Computed values

| Crystal | Space group | Method | Atomic volume [Å^3/atom] |
|---|---|---|---|
| Bi2O6RuTi | R3 | HSE06 | 12.2 |